crystal & symmetry & functional & largest long-lived local moment of the paramagnet along a single axis from dynamical mean-field theory [μ_B] \\
\hline
YMoO3 & Pnma, #62 & r²SCAN+DMFT at 600 K, paramagnetic & 2.67 \\